Simulation summary

RhNiAl<sub>2</sub> (P4/mmm), neutral nickel-on-aluminum antisite, calculated in a cell of 32 atoms by DFT (PBEsol) => mean radial displacement of the defect's first coordination shell (positive outward) -0.011 Å, largest displacement of a host atom 0.087 Å
Ga<sub>5</sub>P<sub>2</sub>As<sub>3</sub> (Cm), neutral gallium-on-phosphorus antisite (site 2 of 2), calculated in a cell of 30 atoms by DFT (PBE) => mean radial displacement of the defect's first coordination shell (positive outward) 0.041 Å, largest displacement of a host atom 0.069 Å
PbGe<sub>7</sub> (P3m1), neutral germanium monovacancy (site 4 of 7), calculated in a cell of 32 atoms by DFT (PBE) => mean radial displacement of the defect's first coordination shell (positive outward) -0.608 Å, largest displacement of a host atom 2.157 Å
zirconium mononitride (P6<sub>3</sub>/mmc), neutral nitrogen monovacancy, calculated in a cell of 36 atoms by DFT (PBE) => mean radial displacement of the defect's first coordination shell (positive outward) 0.043 Å, largest displacement of a host atom 0.086 Å
ZrTiN<sub>2</sub> (Cmmm), neutral nitrogen monovacancy (site 2 of 4), calculated in a cell of 32 atoms by r2SCAN meta-GGA => mean radial displacement of the defect's first coordination shell (positive outward) 0.052 Å, largest displacement of a host atom 0.103 Å
WMo<sub>2</sub>Ge<sub>6</sub> (C222), neutral molybdenum-on-germanium antisite (next to 5 Ge, 2 Mo and 3 W), calculated in a cell of 36 atoms by DFT (PBE) => mean radial displacement of the defect's first coordination shell (positive outward) -0.033 Å, largest displacement of a host atom 0.077 Å
AlB2-type zirconium diboride, neutral zirconium monovacancy, calculated in a cell of 24 atoms by r2SCAN meta-GGA => mean radial displacement of the defect's first coordination shell (positive outward) -0.003 Å, largest displacement of a host atom 0.018 Å
WTiIr<sub>2</sub>O<sub>8</sub> (Immm), neutral oxygen monovacancy (next to 2 Ir and 1 W), calculated in a cell of 24 atoms by r2SCAN meta-GGA => mean radial displacement of the defect's first coordination shell (positive outward) -0.082 Å, largest displacement of a host atom 0.110 Å
Ti<sub>2</sub>P (P-62m), neutral phosphorus monovacancy (site 2 of 2), calculated in a cell of 27 atoms by DFT (PBE) => mean radial displacement of the defect's first coordination shell (positive outward) -0.091 Å, largest displacement of a host atom 0.226 Å
Ba<sub>2</sub>YCu<sub>3</sub>O<sub>8</sub> (P4/mmm), neutral copper monovacancy (6-fold site), calculated in a cell of 28 atoms by r2SCAN meta-GGA => mean radial displacement of the defect's first coordination shell (positive outward) 0.167 Å, largest displacement of a host atom 0.280 Å
WTiS<sub>2</sub>Te<sub>2</sub> (P-6m2), neutral tellurium-on-titanium antisite, calculated in a cell of 24 atoms by PBE+D3(BJ) => mean radial displacement of the defect's first coordination shell (positive outward) 0.175 Å, largest displacement of a host atom 0.182 Å
Sb<sub>4</sub>Se<sub>3</sub>Te<sub>3</sub> (P1), neutral antimony monovacancy (site 3 of 4), calculated in a cell of 30 atoms by PBE+D3(BJ) => mean radial displacement of the defect's first coordination shell (positive outward) -0.026 Å, largest displacement of a host atom 0.229 Å
Pt<sub>4</sub>S<sub>4</sub>Se<sub>3</sub>Te (P1), neutral selenium-on-platinum antisite (next to 4 S and 2 Se), calculated in a cell of 24 atoms by rev-vdW-DF2 => mean radial displacement of the defect's first coordination shell (positive outward) 0.144 Å, largest displacement of a host atom 0.162 Å
TaNb<sub>2</sub>N<sub>3</sub> (P-6m2), neutral niobium-on-tantalum antisite, calculated in a cell of 24 atoms by r2SCAN meta-GGA => mean radial displacement of the defect's first coordination shell (positive outward) 0.013 Å, largest displacement of a host atom 0.014 Å
CaCu5-type LaNi5 (P6/mmm), neutral Ni vacancy (6-fold site), 36-atom cell by DFT (PBEsol) => mean radial displacement of the defect's first coordination shell (positive outward) 0.006 Å, largest displacement of a host atom 0.202 Å
Al<sub>4</sub>HfZrC<sub>5</sub> (R3m), neutral carbon monovacancy (site 4 of 5), calculated in a cell of 33 atoms by DFT (PBE) => mean radial displacement of the defect's first coordination shell (positive outward) 0.096 Å, largest displacement of a host atom 0.457 Å
BaCuGaP<sub>2</sub> (I-4m2), neutral copper monovacancy, calculated in a cell of 25 atoms by DFT (PBEsol) => mean radial displacement of the defect's first coordination shell (positive outward) 0.040 Å, largest displacement of a host atom 0.101 Å
Zn<sub>4</sub>Te<sub>2</sub>SeS (P-42m), neutral sulfur-on-selenium antisite, calculated in a cell of 32 atoms by DFT (PBEsol) => mean radial displacement of the defect's first coordination shell (positive outward) -0.096 Å, largest displacement of a host atom 0.096 Å
Ba<sub>4</sub>ICl<sub>7</sub> (Pm), neutral chlorine monovacancy (site 6 of 7), calculated in a cell of 24 atoms by DFT-LDA => mean radial displacement of the defect's first coordination shell (positive outward) -0.048 Å, largest displacement of a host atom 0.129 Å
Cd8Se5Te3 (Cm), neutral Se vacancy (site 3 of 5), 32-atom cell by DFT (PBEsol) => mean radial displacement of the defect's first coordination shell (positive outward) -0.251 Å, largest displacement of a host atom 0.863 Å
cotunnite-type calcium fluoride, neutral calcium monovacancy, calculated in a cell of 24 atoms by DFT (PBEsol) => mean radial displacement of the defect's first coordination shell (positive outward) 0.140 Å, largest displacement of a host atom 0.407 Å
boron nitride (P-6m2), neutral nitrogen monovacancy (site 1 of 2), calculated in a cell of 48 atoms by rev-vdW-DF2 => mean radial displacement of the defect's first coordination shell (positive outward) -0.100 Å, largest displacement of a host atom 0.100 Å
WMoS<sub>2</sub>Te<sub>2</sub> (P3m1), neutral tungsten-on-molybdenum antisite (next to 6 S), calculated in a cell of 36 atoms by PBE+D3(BJ) => mean radial displacement of the defect's first coordination shell (positive outward) -0.006 Å, largest displacement of a host atom 0.010 Å
Mg2AsI (P3m1), neutral As vacancy, 36-atom cell by DFT (PBEsol) => mean radial displacement of the defect's first coordination shell (positive outward) -0.074 Å, largest displacement of a host atom 0.423 Å
Bi<sub>3</sub>Sb<sub>3</sub>SeTe<sub>8</sub> (P1), neutral selenium-on-tellurium antisite (site 1 of 8), calculated in a cell of 30 atoms by PBE+D3(BJ) => mean radial displacement of the defect's first coordination shell (positive outward) -0.040 Å, largest displacement of a host atom 0.061 Å
rutile titania, neutral oxygen monovacancy, calculated in a cell of 24 atoms by DFT (PBEsol) => mean radial displacement of the defect's first coordination shell (positive outward) 0.324 Å, largest displacement of a host atom 0.385 Å
InGa<sub>2</sub>As<sub>3</sub> (Pm), neutral gallium-on-arsenic antisite (site 3 of 6), calculated in a cell of 24 atoms by r2SCAN meta-GGA => mean radial displacement of the defect's first coordination shell (positive outward) -0.004 Å, largest displacement of a host atom 0.077 Å
Li<sub>2</sub>IrIn (F-43m), neutral iridium monovacancy, calculated in a cell of 32 atoms by DFT (PBEsol) => mean radial displacement of the defect's first coordination shell (positive outward) 0.020 Å, largest displacement of a host atom 0.088 Å
t-hafnia, neutral hafnium monovacancy, biaxial ε<sub>∥</sub> = -3% on (001), 24 atoms/cell by DFT (PBEsol) => mean radial displacement of the defect's first coordination shell (positive outward) 0.054 Å, largest displacement of a host atom 0.247 Å
monoclinic Hf2SSeTe2 (Cm), neutral antisite selenium on the tellurium sublattice (site 2 of 2), simulation box of 36 atoms by PBE+D3(BJ) => mean radial displacement of the defect's first coordination shell (positive outward) -0.027 Å, largest displacement of a host atom 0.034 Å
TaSiC<sub>2</sub> (P6<sub>3</sub>mc), neutral silicon-on-tantalum antisite, calculated in a cell of 32 atoms by DFT (PBEsol) => mean radial displacement of the defect's first coordination shell (positive outward) -0.158 Å, largest displacement of a host atom 0.184 Å
Li<sub>2</sub>TaNbO<sub>6</sub> (R3), neutral tantalum-on-lithium antisite (site 1 of 2), calculated in a cell of 40 atoms by DFT (PBE) => mean radial displacement of the defect's first coordination shell (positive outward) -0.128 Å, largest displacement of a host atom 0.332 Å